First-principles data

| formula | case | theory | remark | result |
|---|---|---|---|---|
| amorphous InGaO_x (In/Ga = 1/5) | Ga atom (neighbours O at 1.90, 1.94, 1.95, 2.17 and 2.33 Å; H at 1.58 Å; nearest metal Ga at 2.96 Å; 1.58 Å from the defect) at an O vacancy holding one H (charge -1; as H on metal; the missing O was bonded to 4 Ga; nearest metals Ga at 1.4 Å, Ga at 1.8 Å, Ga at 2.3 Å, Ga at 2.5 Å and Ga at 3.3 Å) | HSE06 on r2SCAN geometries | such values missed their lab check; a learned potential made the glass; it may ionize in a larger cell; metals trap two of the electrons, and in HSE06 such forms are almost never as stable as charge +1 | ⁷¹Ga NMR quadrupolar coupling parameter C_Q -34.1 MHz; asymmetry η<sub>Q</sub> of the quadrupole coupling tensor 0.07 |
| amorphous GaZnO_x (Ga/Zn = 5/1) | Ga atom (bonded to 4 O; 3.89 Å from the defect) at an O vacancy (charge +2; the missing O was bonded to 2 Ga and 2 Zn; nearest metals Ga at 2.2 Å, Ga at 2.4 Å, Zn at 2.5 Å, Zn at 2.8 Å and Ga at 3.4 Å) | r²SCAN | such values missed their lab check; a learned potential made the glass | ⁷¹Ga NMR quadrupolar coupling parameter C_Q 23.4 MHz; asymmetry η<sub>Q</sub> of the quadrupole coupling tensor 0.34 |
| Ga<sub>2</sub>O<sub>3</sub> (amorphous) | Ga atom (bonded to 4 O; to 5 O without the defect; 3.44 Å from the defect) at interstitial H (charge +1; as a hydroxyl; nearest metals Ga at 2.4 Å, Ga at 2.4 Å, Ga at 2.8 Å, Ga at 3.0 Å and Ga at 3.3 Å) | LAK on r2SCAN geometries | such values missed their lab check; a learned potential made the glass; the sign means little, as η is near 1 | ⁷¹Ga NMR quadrupolar coupling parameter C_Q -5.8 MHz |